According to PBEsol, randomly placed interstitial C atoms in TiSi (Pnma) (6.2 per 100 lattice sites) (remark: the interstitials may not be on their most stable site) has a typical nearest-neighbour C–C separation of 3.73 Å, a typical distance d(C–Si) to the closest Si atom of 1.98 Å, a typical distance d(C–Ti) to the closest Ti atom of 2.01 Å, a typical nearest-neighbour Si–Si separation of 2.37 Å, a typical distance d(Si–Ti) to the closest Ti atom of 2.53 Å and a typical nearest-neighbour Ti–Ti separation of 3.12 Å.

According to ωB97M-V/C-PCM//B3LYP-D4, F⁻ attack on a Zr(OH)₃-OZr(OH)₃ cluster representing ZrO₂ with Zr–O bond rupture in aqueous medium (2 additional explicit waters, etchant concentration 1 mol/L, via initial coordination of the entering group to the metal) (remark: this method missed its lab check; includes the metal's uptake of water; the metal may hold too few waters; forms with a further bridge, which can be much lower, were left out) has a reactant-complex free energy at 25 °C, referenced to the free reactants of -71.7 kJ/mol, a free energy of the Zr–F bond-forming transition state TS1 relative to the isolated reactants at 25 °C of -62.3 kJ/mol, a ΔG(INT1) at 25 °C relative to separated reactants (scissile bond intact, incoming non-water ligand coordinated to the metal) of -134.7 kJ/mol, a Gibbs free energy of the second transition state (H transfer) relative to the separated reactants at 25 °C of -88.4 kJ/mol, a free energy of intermediate 2, with the bond unbroken and a new non-aqua ligand on the metal centre, relative to the isolated reactants at 25 °C of -138.5 kJ/mol and a ΔG‡ for Zr-O bond cleavage via TS3 measured from the separated reactants at 25 °C of -60.9 kJ/mol.

According to LAK on r2SCAN geometries, a Ga atom (bonded to 5 O at 1.91 to 2.03 Å) in In-Ga-O in the amorphous phase (In:Ga at. ratio 2:1) (defect-free quenched configuration #4) (remark: such values missed their lab check; a learned potential made the glass) has a C_Q(⁷¹Ga) of 13.2 MHz.

At the r2SCAN+rVV10 on rescaled r2SCAN geometries level, the chlorine interstitial (Clᵢ) in hexagonal WC (#187) (preferred site, Cl chemical potential from Cl₂(g)) (remark: not checked against measurements; the small cell strains the interstitial, raising its energy) shows a solution energy E_sol excluding zero-point energy of 8.41 eV and a solution energy E_sol with r²SCAN ZPE of 8.47 eV.